Compound	Space group	Method	Bandgap calculated with the PBE0 hybrid functional [eV]
KOH·3H2O	Cmm2	PBE0	7.05
Cs2CaH4	I4/mmm, tetragonal	PBE0	4.79